Computed values

Task: estimate the optB88-vdW result for yttrium zinc silicide (Y3Zn2Si4) (space group C2/m, no. 12) (remark: doubtful: it includes the strain energy of another functional's geometry).
Answer: ΔEf -0.64 eV per atom

Task: estimate the r²SCAN result for Cd substituting for Ca in Sr2CaCu2 (space group P4/mbm) (1 in 6).
Answer: lattice parameter a 8.084 Å, lattice parameter c 4.495 Å, avg. dopant–NN distance (4 neighbors) 3.325 Å and relative change in volume per atom -2.171 %

Q: What does r²SCAN give for C4 Cr4 Mo2 Nb1 Zr1 (space group I4mm, no. 107)?
A: The K0 is 270 GPa.

Q: What does r²SCAN give for a neutral Mg vacancy (14-fold site) in Mg3Pd4Al (space group I4/mmm) (32-atom cell, from the pure elements)?
A: The energy of formation is 2.12 eV.

Q: What does PET-OMat-S (machine-learned potential) give for the neutral v(Se) defect (next to 3 V) in vanadium iron gallium selenide (V3FeGaSe8) (space group R3m, no. 160) (26-atom cell, μi = μi(pure element))?
A: The energy of formation is 2.92 eV.

Q: What does r2SCAN+SOC give for ordered Nb2W0.5Mo2.5 (space group P4/mmm, no. 123) (remark: doubtful: it includes the strain energy of another functional's geometry)?
A: The ΔEf is -0.11 eV per atom.

Task: estimate the r²SCAN result for the (100) face of titanium niobium antimonide (TiNbSb) (space group P4/nmm, no. 129) (t_film = 8.8 Å).
Answer: work function Φ 3.76 eV

Q: What does GGA-PBEsol give for the (010) face of ordered GaP0.6As0.4 (space group Cm, no. 8) (t_film = 7.8 Å)?
A: The electron affinity χ is 4.17 eV.

Task: estimate the r²SCAN result for the (10-10) face of intermetallic Zr3PdAu2Zn3 (space group P-62m, no. 189) (t_film = 19.3 Å).
Answer: calculated electronic band gap 0.00 eV

Task: estimate the r2SCAN+SOC result for lanthanum rhodium germanide (La2Rh3Ge) (space group R-3m, no. 166).
Answer: near-Fermi-level density of states (DOS, window half-width ≈ 0.4 eV) 0.496 states/eV per atom

Q: What does r²SCAN give for the (100) face of Fe1 O6 Sb2 (space group P4_2/mnm, no. 136) (t_film = 9.4 Å)?
A: The near-Fermi-level density of states (DOS, window half-width ≈ 0.2 eV) is 0.210 states/eV per atom.

Task: estimate the N12 result for the neutral V(Mn) defect in thallium manganese tin telluride (Tl2MnSnTe4) (space group I-42m, no. 121) (32-atom cell, μi = μi(pure element)) (remark: not the ground state; doubtful: it includes the strain energy of another functional's geometry).
Answer: energy of formation 0.52 eV

Task: estimate the r²SCAN result for the (110) surface of SnS (space group I4/m) (11.8 Å film).
Answer: specific surface energy 0.10 J/m2

Q: What does HSE give for a freestanding sheet of manganese nickel sulfide (MnNi2S6) (space group C2/m, no. 12) (1-layer-thick film)?
A: The net magnetic moment μ is 0.33 μB/atom.

Q: What does HSE give for As substituting for O in Ca3SiO (space group Imma) (1 in 6) (remark: doubtful: it includes the strain energy of another functional's geometry)?
A: The substitution energy E_sub is 6.60 eV.

Task: estimate the r²SCAN result for ordered Cs0.5Rb0.5CdAs (space group P4mm, no. 99).
Answer: lattice parameter a 4.655 Å, lattice parameter c 8.578 Å, volumetric mass density 5.299 g/cm3, average nearest-neighbor distance 3.067 Å and average nearest-neighbor distance around As (CN = 4) 2.817 Å